DFT results

MgCdZn4O6 (P3m1) by r²SCAN+D3(BJ) -> formation enthalpy -1.75 eV/atom
CoNi3Ga4Ge4 (I-42m) by PET-OMat-S (machine-learned potential) -> formation enthalpy -0.23 eV/atom
AgCuTi4Zr6 (No. 139) by PET-MAD-S 1.6 (machine-learned potential) -> formation enthalpy 0.01 eV/atom
PbS2 (I4/mcm) by SCAN+rVV10 -> formation enthalpy -0.41 eV/atom
CaIrGe3 (I4mm) by PBEsol -> formation enthalpy -0.54 eV/atom
MgZrF6 (magnesium hexafluorozirconate) (No. 148) by RPA@r²SCAN (remark: doubtful: it includes the strain energy of another functional's geometry) -> formation enthalpy -3.87 eV/atom
MoNb2Ta (No. 12) by HSE06 -> formation enthalpy -0.04 eV/atom
Rb2HfCl6 (R-3) by PBEsol -> formation enthalpy -2.05 eV/atom
Nb4B2SnP (P-6m2) by WC -> formation enthalpy -0.71 eV/atom
AlBi2Ga3P2 (No. 160) by PET-OMat-S (machine-learned potential) -> formation enthalpy -0.06 eV/atom
In4AlSb5 (Imm2) by mBEEF -> formation enthalpy -0.21 eV/atom
Ge2IrNiPd2 (No. 115) by vdW-DF-cx -> formation enthalpy -0.35 eV/atom